Relaxed structures from a DFT study of N on O's site next to Ti on Hf's site in HfZrO4 (Pc); polar orthorhombic phase, Hf and Zr in alternate (001) planes, at a 3-fold site of O

They can include metastable forms, forms that only their symmetry keeps from distorting, and reference structures, such as a clean host or a free molecule. Many lattices were held, and may come from another functional. Learned potentials proposed many of the starting structures, and made any amorphous part.

A supercell with the defect (15 Hf, 1 N, 63 O, 1 Ti and 16 Zr atoms, charge +1), relaxed in r2SCAN:
96
Lattice="10.5309 0 -0.0159 -0.0154 5.0511 10.1562 5.2654 -10.1022 -0.008" pbc="T T T"
Hf 5.441 -8.936 0.012
Hf 8.088 -6.214 0.005
Hf 5.453 -3.879 -0.002
Hf 8.068 -1.174 -0.004
O 11.961 -5.227 1.23
O 6.7 -5.25 1.281
O 4.054 -4.863 1.256
O 9.333 -4.841 1.253
O 1.423 -0.186 1.269
O 6.678 -0.196 1.267
O 4.056 0.198 1.254
O 9.32 0.176 1.254
O 11.263 -7.921 1.697
O 5.965 -7.935 1.831
O 8.65 -7.221 1.843
O 13.846 -7.228 1.785
O 5.964 -2.901 1.829
O 11.228 -2.871 1.777
O 8.578 -2.18 1.812
O 3.324 -2.145 1.817
Zr 10.463 -6.215 2.436
Zr 5.085 -6.235 2.525
Zr 13.009 -3.842 2.526
Zr 5.098 -1.181 2.522
Zr 10.369 -1.183 2.519
Zr 2.493 1.188 2.535
Zr 7.699 1.183 2.519
Zr 7.749 -3.888 2.555
O 6.434 -5.244 3.843
O 11.763 -5.187 3.778
O 9.128 -5.093 3.825
O 3.855 -4.843 3.816
O 1.222 -0.173 3.825
O 6.483 -0.242 3.85
O 3.898 0.224 3.844
O 9.09 0.192 3.816
O 10.633 -7.504 4.274
O 14.967 -7.292 4.328
O 9.781 -2.249 4.311
O 7.251 -7.883 4.362
N 12.099 -7.823 4.376
O 7.196 -2.914 4.39
O 12.435 -2.843 4.358
O 4.538 -2.175 4.356
Hf 13.336 -6.167 5.074
Hf 10.696 -3.897 5.072
Hf 5.406 -3.845 5.078
Hf 2.808 -1.16 5.077
Hf 8.092 -1.2 5.062
Ti 5.494 0.891 5.147
Hf 10.708 1.176 5.066
Hf 7.93 -6.151 5.158
O 11.916 -5.257 6.324
O 9.285 -4.858 6.331
O 14.561 -4.847 6.329
O 6.694 -0.218 6.323
O 11.971 -0.161 6.328
O 4.101 0.169 6.33
O 9.338 0.186 6.318
O 6.64 -5.205 6.368
O 3.339 2.869 6.818
O 5.941 -2.88 6.902
O 11.201 -2.884 6.859
O 3.309 -2.156 6.895
O 8.58 -2.151 6.889
O 0.696 2.209 6.857
O 8.564 2.893 6.879
O 5.896 2.064 6.955
Zr 10.373 -6.288 7.596
Zr 15.603 -6.226 7.622
Zr 12.983 -3.86 7.601
Zr 7.739 -3.834 7.645
Zr 5.102 -1.197 7.648
Zr 10.373 -1.176 7.613
Zr 2.482 1.191 7.616
Zr 7.714 1.197 7.606
O 11.746 -5.256 8.879
O 6.472 -5.23 8.899
O 9.109 -4.88 8.879
O 14.368 -4.855 8.885
O 6.494 -0.204 8.907
O 11.748 -0.176 8.876
O 3.843 0.186 8.891
O 9.115 0.192 8.886
O 12.42 -2.853 9.387
O 9.788 -2.194 9.42
O 1.89 2.21 9.409
O 7.164 2.187 9.445
O 4.52 2.85 9.447
O 9.784 2.867 9.426
O 7.172 -2.859 9.468
O 4.532 -2.191 9.459
Hf 10.688 -3.892 10.109
Hf 13.326 -1.181 10.125
Hf 10.692 1.189 10.122
Hf 2.788 3.889 10.151

A supercell with the defect (15 Hf, 1 N, 63 O, 1 Ti and 16 Zr atoms, charge +1), relaxed in HSE06:
96
Lattice="10.5309 0 -0.0159 -0.0154 5.0511 10.1562 5.2654 -10.1022 -0.008" pbc="T T T"
Hf 5.439 -8.93 0.024
Hf 8.085 -6.219 0.014
Hf 13.339 -6.238 -0.02
Hf 5.448 -3.872 0.011
Hf 2.801 -1.165 0.003
Hf 8.065 -1.179 0.007
O 11.97 -5.217 1.241
O 6.712 -5.239 1.291
O 4.066 -4.879 1.263
O 9.345 -4.853 1.257
O 1.436 -0.175 1.276
O 6.69 -0.184 1.278
O 4.068 0.185 1.259
O 9.334 0.161 1.259
O 11.282 -7.903 1.681
O 5.977 -7.918 1.818
O 8.665 -7.24 1.828
O 13.862 -7.247 1.773
O 5.975 -2.885 1.818
O 11.239 -2.856 1.765
O 3.338 -2.165 1.799
O 8.59 -2.199 1.799
Zr 10.465 -6.216 2.438
Zr 5.082 -6.239 2.537
Zr 13.004 -3.837 2.54
Zr 5.093 -1.181 2.534
Zr 10.366 -1.187 2.529
Zr 2.491 1.189 2.545
Zr 7.702 1.184 2.529
Zr 7.746 -3.887 2.564
O 11.742 -5.178 3.783
O 9.106 -5.117 3.821
O 3.835 -4.858 3.821
O 1.203 -0.16 3.829
O 3.876 0.208 3.843
O 9.075 0.173 3.816
O 6.416 -5.232 3.851
O 6.464 -0.233 3.862
O 10.664 -7.535 4.245
O 7.246 -7.869 4.344
O 14.962 -7.303 4.314
O 12.425 -2.828 4.34
O 9.769 -2.264 4.296
O 4.524 -2.19 4.337
N 12.103 -7.821 4.355
O 7.185 -2.905 4.375
Hf 13.332 -6.176 5.085
Hf 10.697 -3.889 5.085
Hf 5.4 -3.839 5.089
Hf 2.809 -1.161 5.087
Hf 8.09 -1.207 5.072
Hf 10.707 1.18 5.078
Hf 7.916 -6.151 5.169
Ti 5.514 0.9 5.166
O 11.928 -5.243 6.331
O 9.293 -4.869 6.333
O 14.57 -4.858 6.337
O 6.714 -0.199 6.333
O 11.989 -0.143 6.336
O 4.126 0.158 6.332
O 9.355 0.173 6.324
O 6.646 -5.19 6.38
O 11.215 -2.865 6.845
O 0.708 2.231 6.843
O 3.35 2.857 6.804
O 5.953 -2.858 6.887
O 3.322 -2.171 6.88
O 8.594 -2.168 6.877
O 5.913 2.086 6.93
O 8.577 2.879 6.867
Zr 10.368 -6.287 7.602
Zr 15.6 -6.226 7.633
Zr 12.982 -3.855 7.611
Zr 10.37 -1.178 7.625
Zr 2.479 1.201 7.628
Zr 7.711 1.206 7.619
Zr 7.734 -3.83 7.653
Zr 5.099 -1.197 7.658
O 6.455 -5.216 8.905
O 11.728 -5.243 8.882
O 9.092 -4.89 8.88
O 14.35 -4.869 8.889
O 6.474 -0.187 8.912
O 11.73 -0.161 8.881
O 3.824 0.172 8.892
O 9.096 0.179 8.889
O 7.16 -2.845 9.449
O 12.409 -2.84 9.369
O 4.519 -2.203 9.443
O 9.777 -2.205 9.406
O 1.877 2.223 9.394
O 7.15 2.2 9.43
O 4.507 2.836 9.423
O 9.771 2.854 9.41
Hf 10.686 -3.885 10.12
Hf 10.688 1.195 10.132

A supercell with the defect (15 Hf, 1 N, 63 O, 1 Ti and 16 Zr atoms, charge +1), relaxed in PBEsol:
96
Lattice="10.5309 0 -0.0159 -0.0154 5.0511 10.1562 5.2654 -10.1022 -0.008" pbc="T T T"
Hf 5.441 -8.937 0.012
Hf 8.088 -6.214 0.005
Hf 5.453 -3.879 -0.003
Hf 2.803 -1.162 -0.004
Hf 8.067 -1.174 -0.005
O 11.96 -5.225 1.236
O 6.698 -5.248 1.289
O 4.052 -4.863 1.263
O 9.331 -4.84 1.259
O 1.423 -0.185 1.277
O 6.679 -0.193 1.275
O 4.057 0.198 1.264
O 9.322 0.173 1.26
O 11.271 -7.915 1.692
O 5.97 -7.93 1.828
O 8.656 -7.225 1.84
O 13.854 -7.233 1.779
O 5.97 -2.895 1.824
O 11.231 -2.868 1.773
O 8.583 -2.185 1.808
O 3.328 -2.15 1.816
Zr 10.462 -6.212 2.433
Zr 5.081 -6.233 2.525
Zr 13.005 -3.844 2.524
Zr 5.096 -1.178 2.523
Zr 10.367 -1.183 2.518
Zr 2.49 1.188 2.535
Zr 7.698 1.184 2.521
Zr 7.746 -3.888 2.554
O 6.429 -5.243 3.848
O 11.759 -5.192 3.782
O 9.126 -5.099 3.829
O 3.852 -4.841 3.819
O 1.22 -0.174 3.829
O 9.09 0.192 3.819
O 6.48 -0.241 3.854
O 3.894 0.226 3.851
O 10.657 -7.526 4.249
O 14.967 -7.29 4.321
O 9.781 -2.249 4.304
O 7.25 -7.884 4.357
N 12.104 -7.82 4.362
O 7.195 -2.915 4.383
O 12.435 -2.847 4.352
O 4.537 -2.171 4.351
Hf 13.337 -6.169 5.072
Hf 10.695 -3.898 5.072
Hf 5.404 -3.843 5.078
Hf 2.807 -1.162 5.077
Hf 8.092 -1.199 5.061
Hf 10.709 1.176 5.065
Hf 7.922 -6.149 5.162
Ti 5.489 0.886 5.151
O 11.914 -5.258 6.331
O 9.283 -4.861 6.34
O 14.56 -4.846 6.337
O 6.693 -0.218 6.331
O 11.969 -0.161 6.336
O 4.099 0.17 6.339
O 9.337 0.185 6.325
O 6.636 -5.2 6.379
O 3.34 2.865 6.818
O 5.946 -2.874 6.899
O 11.205 -2.88 6.854
O 3.313 -2.16 6.891
O 8.584 -2.156 6.884
O 5.898 2.07 6.941
O 0.7 2.215 6.854
O 8.569 2.889 6.875
Zr 10.368 -6.289 7.597
Zr 15.597 -6.225 7.62
Zr 12.979 -3.863 7.598
Zr 7.736 -3.834 7.647
Zr 5.099 -1.196 7.647
Zr 10.37 -1.176 7.612
Zr 2.477 1.19 7.618
Zr 7.709 1.196 7.602
O 11.743 -5.257 8.882
O 6.469 -5.232 8.903
O 9.106 -4.88 8.884
O 14.364 -4.854 8.889
O 6.49 -0.204 8.91
O 11.744 -0.176 8.88
O 3.84 0.186 8.895
O 9.111 0.192 8.888
O 12.419 -2.856 9.379
O 9.787 -2.192 9.414
O 1.889 2.208 9.405
O 7.162 2.187 9.434
O 4.518 2.851 9.441
O 9.782 2.869 9.419
O 7.172 -2.861 9.462
O 4.532 -2.19 9.452
Hf 10.689 -3.891 10.109
Hf 13.327 -1.184 10.124
Hf 10.69 1.19 10.12

A supercell with the defect (15 Hf, 1 N, 63 O, 1 Ti and 16 Zr atoms, charge +1), relaxed in RPBE:
96
Lattice="10.5309 0 -0.0159 -0.0154 5.0511 10.1562 5.2654 -10.1022 -0.008" pbc="T T T"
Hf 5.443 -8.938 0
Hf 8.09 -6.214 -0.007
O 11.948 -5.236 1.223
O 6.685 -5.263 1.276
O 4.039 -4.848 1.252
O 9.32 -4.829 1.252
O 1.408 -0.198 1.265
O 6.665 -0.207 1.261
O 4.043 0.212 1.252
O 9.304 0.192 1.252
O 11.247 -7.936 1.716
O 13.831 -7.214 1.808
O 11.218 -2.881 1.796
O 8.568 -2.169 1.835
O 3.31 -2.13 1.844
O 5.955 -7.946 1.852
O 8.637 -7.208 1.865
O 5.956 -2.915 1.85
Zr 10.458 -6.216 2.429
Zr 5.082 -6.23 2.512
Zr 7.748 -3.896 2.545
Zr 13.007 -3.847 2.513
Zr 5.097 -1.181 2.508
Zr 10.365 -1.177 2.507
Zr 2.492 1.187 2.523
Zr 7.692 1.18 2.511
O 6.448 -5.266 3.831
O 11.776 -5.202 3.766
O 9.145 -5.076 3.82
O 3.868 -4.828 3.805
O 6.501 -0.258 3.833
O 1.236 -0.19 3.814
O 3.918 0.242 3.834
O 9.098 0.215 3.81
O 10.61 -7.474 4.304
O 14.981 -7.276 4.338
O 9.807 -2.221 4.326
O 7.274 -7.911 4.38
N 12.079 -7.833 4.394
O 7.222 -2.942 4.406
O 12.458 -2.869 4.378
O 4.563 -2.151 4.375
Hf 7.943 -6.159 5.147
Hf 13.336 -6.17 5.061
Hf 5.41 -3.85 5.067
Hf 10.697 -3.9 5.062
Hf 2.808 -1.161 5.066
Hf 8.095 -1.199 5.053
Ti 5.481 0.879 5.121
Hf 10.711 1.173 5.054
O 11.904 -5.271 6.32
O 9.275 -4.85 6.329
O 14.549 -4.838 6.323
O 6.674 -0.232 6.314
O 11.951 -0.18 6.323
O 4.078 0.187 6.327
O 9.319 0.198 6.314
O 6.631 -5.224 6.36
O 3.33 2.879 6.844
O 5.929 -2.896 6.923
O 11.188 -2.898 6.881
O 3.297 -2.143 6.915
O 8.568 -2.14 6.908
O 0.685 2.192 6.877
O 8.555 2.9 6.892
O 5.884 2.053 6.988
Zr 10.374 -6.287 7.59
Zr 15.602 -6.225 7.61
Zr 12.98 -3.865 7.588
Zr 7.737 -3.841 7.631
Zr 5.098 -1.192 7.634
Zr 10.369 -1.171 7.601
Zr 2.478 1.183 7.603
Zr 7.709 1.191 7.591
O 11.761 -5.273 8.868
O 6.485 -5.247 8.886
O 9.121 -4.866 8.869
O 14.381 -4.839 8.875
O 6.508 -0.224 8.893
O 11.761 -0.193 8.866
O 3.857 0.202 8.882
O 9.127 0.209 8.875
O 12.442 -2.878 9.403
O 9.811 -2.171 9.436
O 1.913 2.186 9.425
O 9.807 2.89 9.441
O 7.195 -2.885 9.484
O 4.555 -2.167 9.476
O 7.19 2.162 9.462
O 4.545 2.876 9.474
Hf 10.689 -3.894 10.097
Hf 13.328 -1.18 10.114
Hf 5.442 1.168 10.141
Hf 10.693 1.186 10.112
Hf 2.789 3.89 10.142
Hf 8.055 3.878 10.143
